At the r²SCAN-D4/SMD//B3LYP-D4 level, Ge–Si bond oxidation in GeH(OH)2-SiH3 (SiGe cluster model) by aqueous H2O2 (3 additional explicit water molecules, 1 M etchant, stepwise oxidation) (remark: this method missed its lab check; in ωB97M-V/SMD it lies below a neighboring minimum, so is no barrier from that side) shows a Gibbs energy of the second transition state relative to the separated reactants (Ge-Si breaks, 25 °C) of 58.3 kJ/mol.
At the r²SCAN-D4/SMD//B3LYP-D4 level, the aqueous cleavage of the Si-N bond of SiF3-NHSi(CH3)3 (a cluster model of SiCN) by HF (3 further explicit waters, etchant at 1 mol/L, associative path) (remark: this method missed its lab check; in ωB97M-V/SMD it lies below a neighboring minimum, so is no barrier from that side) shows a Gibbs energy of the second transition state relative to the separated reactants (H transfer, 25 °C) of -6.9 kJ/mol.
According to PBE0-D3(BJ)/SMD//B3LYP-D4, the aqueous cleavage of the Si-Ge bond of Si(OH)3-Ge(GeH3)3 (a cluster model of SiGe) by OH⁻ (3 further explicit waters, etchant at 1 mol/L, associative path) (remark: this method missed its lab check; in ωB97M-V/SMD it lies below a neighboring minimum, so is no barrier from that side) has a Gibbs energy of the second transition state relative to the separated reactants (Si-Ge breaks, 25 °C) of 1.7 kJ/mol.
According to r²SCAN-D4/SMD//B3LYP-D4, the aqueous cleavage of the Si-O bond of Si(CH2OH)(OH)2-OSiH3 (a cluster model of a low-k film or a silane's monolayer) by HF with H3O⁺ (3 further explicit waters, etchant at 1 mol/L, its parts already together, associative path) (remark: this method missed its lab check; in ωB97M-V/SMD it lies below a neighboring minimum, so is no barrier from that side) has a Gibbs energy of the second transition state relative to the separated reactants (H transfer, 25 °C) of 31.3 kJ/mol and a Gibbs energy of the third transition state relative to the separated reactants (Si-O breaks, 25 °C) of 25.3 kJ/mol.
At the PBE0-D3(BJ)/SMD//B3LYP-D4 level, the aqueous reaction SiF3-CH3 + H2O (Si–C cleavage, low-k organosilicate cluster model) (associative route in pure H₂O, 6 explicit waters in addition to the reactants) (remark: this method missed its lab check; in ωB97M-V/SMD it lies below a neighboring minimum, so is no barrier from that side) shows a Gibbs energy of the second transition state relative to the separated reactants (2 H transfers, 25 °C) of 27.0 kJ/mol.
According to PBE0-D3(BJ)/SMD//B3LYP-D4, aqueous-phase scission of the germanium–oxygen bond in Ge(OH)3-OGe(OH)3 (a molecular model for GeO2) by H3PO4 (1 further explicit water, etchant at 1 mol/L, associative path) (remark: this method missed its lab check; in ωB97M-V/SMD it lies below a neighboring minimum, so is no barrier from that side) has a Gibbs energy of the second transition state relative to the separated reactants (H transfer, 25 °C) of 9.0 kJ/mol and a Gibbs energy of the fourth transition state relative to the separated reactants (Ge-O breaks, 25 °C) of 21.1 kJ/mol.
According to LC-ωPBE-D3(BJ)/SMD//B3LYP-D4, H3PO4-induced Si–O scission of Si(OSiH3)2(NH2)-OSiH3 (SiON cluster model) in water (1 M etchant, 3 more waters treated explicitly, associative channel) (remark: this method missed its lab check; no saddle was found, so a constrained structure stands in for it) has a Gibbs energy of the second transition state relative to the separated reactants (Si-O breaks and H transfer, 25 °C) of 25.8 kJ/mol.
At the PBE0-D3(BJ)/SMD//B3LYP-D4 level, water-induced Ga–As bond scission in aqueous GaCl2(H2O)-AsH2 (a molecular model of GaAs) (model with 3 extra explicit waters, bond hydrolysis in pure water) (remark: this method missed its lab check; in ωB97M-V/SMD it lies below a neighboring minimum, so is no barrier from that side; includes the metal's uptake of water; the metal may hold too few waters) shows a Gibbs energy of the second transition state relative to the separated reactants (Ga-As breaks, 25 °C) of 32.9 kJ/mol.
At the LC-ωPBE-D3(BJ)/SMD//B3LYP-D4 level, the aqueous ZrF3-OZr(OH)3 + HF2⁻ reaction (Zr–O cleavage, ZrO2 cluster model) (3 additional explicit water molecules, 1 M etchant, pathway in which the metal first binds the incoming group) (remark: this method missed its lab check; includes the metal's uptake of water; the metal may hold too few waters; forms with a further bridge, which can be much lower, were left out) shows a Gibbs energy of the second transition state relative to the separated reactants (Zr-F forms and Zr-O breaks, 25 °C) of -91.9 kJ/mol.
According to PBE0-D3(BJ)/SMD//B3LYP-D4, aqueous-phase scission of the scandium–oxygen bond in Sc(OH)2(H2O)-OSc(OH)2(H2O) (a molecular model for Sc2O3) by H3PO4 (3 additional explicit water molecules, 1 M etchant, pathway in which the metal first binds the incoming group) (remark: this method missed its lab check; includes the metal's uptake of water; the metal may hold too few waters; forms with a further bridge, which can be much lower, were left out) has a Gibbs energy of the second transition state relative to the separated reactants (Sc-O breaks and H transfer, 25 °C) of -96.7 kJ/mol.
According to ωB97M-V/C-PCM//B3LYP-D4, the aqueous cleavage of the Ge-Ge bond of Ge(OGeH3)2(GeH3)-GeH3 (a cluster model of germanium under its native oxide) by F⁻ (3 further explicit waters, etchant at 1 mol/L, direct path with no adduct) (remark: this method missed its lab check; no saddle was found, so a constrained structure stands in for it; in ωB97M-V/SMD it lies below a neighboring minimum, so is no barrier from that side) has a Gibbs energy of the second transition state relative to the separated reactants (Ge-O forms, 25 °C) of 100.1 kJ/mol.
According to r²SCAN-D4/SMD//B3LYP-D4, the reaction of H3O⁺(aq) with the SiGe model cluster SiH2(OH)-GeH3 that hydrolyzes the Si–Ge bond (3 additional explicit water molecules, 1 M etchant, direct pathway without adduct formation) (remark: this method missed its lab check; in ωB97M-V/SMD it lies below a neighboring minimum, so is no barrier from that side; probably too high, as the hydronium must stay beside the bond) has a Gibbs energy of the second transition state relative to the separated reactants (2 H transfers, 25 °C) of 89.7 kJ/mol.
According to LC-ωPBE-D3(BJ)/SMD//B3LYP-D4, the aqueous cleavage of the Si-N bond of Si(OSiH3)(NH2)2-NHSiH3 (a cluster model of silicon oxynitride) by HO2⁻ (keeping its O-O bond) (1 M etchant, 3 more waters treated explicitly, associative channel) (remark: this method missed its lab check; in ωB97M-V/SMD it lies below a neighboring minimum, so is no barrier from that side) has a Gibbs energy of the second transition state relative to the separated reactants (H transfer, 25 °C) of 41.7 kJ/mol.
At the LC-ωPBE-D3(BJ)/SMD//B3LYP-D4 level, aqueous-phase scission of the tin–oxygen bond in Sn(OH)F2-OSn(OH)3 (a molecular model for SnO2) by H3PO4 (3 additional explicit water molecules, 1 M etchant, pathway in which the metal first binds the incoming group) (remark: this method missed its lab check; no saddle was found, so a constrained structure stands in for it; includes the metal's uptake of water; the metal may hold too few waters; forms with a further bridge, which can be much lower, were left out) shows a Gibbs energy of the second transition state relative to the separated reactants (Sn-O breaks, 25 °C) of -105.3 kJ/mol.
According to LC-ωPBE-D3(BJ)/SMD//B3LYP-D4, the aqueous SiH2(GeH3)-GeH3 + HF2⁻ reaction (Si–Ge cleavage, SiGe cluster model) (1 M etchant, 2 more waters treated explicitly, associative channel) (remark: this method missed its lab check; no saddle was found, so a constrained structure stands in for it) has a Gibbs energy of the second transition state relative to the separated reactants (Si-Ge breaks, 25 °C) of 100.6 kJ/mol.
At the r²SCAN-D4/SMD//B3LYP-D4 level, the cleavage of the Si–Ge bond by aqueous F⁻ in the SiH2(GeH3)-GeH3 cluster model of SiGe (1 further explicit water, etchant at 1 mol/L, associative path) (remark: this method missed its lab check; no saddle was found, so a constrained structure stands in for it; with so few waters the separated reactants lie too high, so the etchant seems too reactive) shows a Gibbs energy of the second transition state relative to the separated reactants (Si-Ge breaks, 25 °C) of 27.6 kJ/mol and a Gibbs energy of the third transition state relative to the separated reactants (Si-O forms, 25 °C) of 34.8 kJ/mol.
According to r²SCAN-D4/SMD//B3LYP-D4, the reaction of VO(OH)2–OVO(OH)2 (model compound for V2O5) with HF and the H3O⁺ ion that cleaves the V–O linkage in water (via initial addition of the incoming ligand to the metal, 1 M etchant as a preformed complex, 3 added explicit waters) (remark: this method missed its lab check; no saddle was found, so a constrained structure stands in for it; a structure keeps a stray imaginary mode; includes the metal's uptake of water; the metal may hold too few waters; forms with a further bridge, which can be much lower, were left out) has a Gibbs energy of the second transition state relative to the separated reactants (V-O breaks, 25 °C) of 48.6 kJ/mol.
At the PBE0-D3(BJ)/SMD//B3LYP-D4 level, Ge–Ge bond cleavage in Ge(GeH3)2(OH)-GeH3 (Ge cluster model) by H2O, assisted by H3PO4, in aqueous solution (3 additional explicit water molecules, 1 M etchant, direct pathway without adduct formation) (remark: this method missed its lab check; in ωB97M-V/SMD it lies below a neighboring minimum, so is no barrier from that side) shows a Gibbs energy of the second transition state relative to the separated reactants (3 H transfers, 25 °C) of 131.8 kJ/mol.
According to LC-ωPBE-D3(BJ)/SMD//B3LYP-D4, the aqueous cleavage of the Si-N bond of Si(NH2)2(OH)-NHSiH3 (a cluster model of silicon nitride) by acid hydrolysis with H3O⁺ (4 further explicit waters, etchant at 1 mol/L, associative path) (remark: this method missed its lab check; in ωB97M-V/SMD it lies below a neighboring minimum, so is no barrier from that side) has a Gibbs energy of the second transition state relative to the separated reactants (H transfer, 25 °C) of -20.5 kJ/mol and a Gibbs energy of the third transition state relative to the separated reactants (2 H transfers, 25 °C) of -16.0 kJ/mol.
At the ωB97M-V/C-PCM//B3LYP-D4 level, H3O⁺-accompanied HF cleavage of the Si-N bond of SiF2-NH in the SiF2NH(SiH2NH) ring (aq, silicon nitride cluster) (3 additional explicit water molecules, 1 M preassociated etchant, associative pathway) (remark: this method missed its lab check; in ωB97M-V/SMD it lies below a neighboring minimum, so is no barrier from that side; a structure keeps a stray imaginary mode) shows a Gibbs energy of the second transition state relative to the separated reactants (Si-N breaks, 25 °C) of -79.6 kJ/mol.
At the PBE0-D3(BJ)/SMD//B3LYP-D4 level, the aqueous Si(OH)3-OSi(OSiH3)3 + HF2⁻ reaction (Si–O cleavage, SiO2 cluster model) (1 M etchant, 3 more waters treated explicitly, associative channel) (remark: this method missed its lab check; in ωB97M-V/SMD it lies below a neighboring minimum, so is no barrier from that side) shows a Gibbs energy of the second transition state relative to the separated reactants (H transfer, 25 °C) of 33.8 kJ/mol.
At the ωB97M-V/C-PCM//B3LYP-D4 level, the aqueous cleavage of the Ti-N bond of Ti(OH)3-NHTi(OH)3 (a cluster model of the oxidised surface of a nitride of Ti) by HBr (3 further explicit waters, etchant at 1 mol/L, its parts already together, a path on which the metal first binds the new group) (remark: this method missed its lab check; no saddle was found, so a constrained structure stands in for it; includes the metal's uptake of water; the metal may hold too few waters; forms with a further bridge, which can be much lower, were left out) shows a Gibbs energy of the second transition state relative to the separated reactants (Ti-N breaks, 25 °C) of -48.3 kJ/mol.
According to ωB97M-V/SMD//B3LYP-D4, NH3-mediated Si–O bond hydrolysis in Si(OSiH3)3–OH (SiO2 cluster model) in water (1 M etchant, 3 more waters treated explicitly, associative channel) (remark: this method missed its lab check; in ωB97M-V/SMD it lies below a neighboring minimum, so is no barrier from that side) has a Gibbs energy of the second transition state relative to the separated reactants (H transfer, 25 °C) of 45.5 kJ/mol.
At the ωB97M-V/SMD//B3LYP-D4 level, the Ge-N bond-breaking reaction in wet etching of an oxidized germanium nitride surface (modeled as the cluster GeF3-NH2) by aqueous OH⁻ (1 M etchant, 3 more waters treated explicitly, associative channel) (remark: this method missed its lab check; in ωB97M-V/SMD it lies below a neighboring minimum, so is no barrier from that side) shows a Gibbs energy of the second transition state relative to the separated reactants (Ge-O forms, 25 °C) of -70.2 kJ/mol.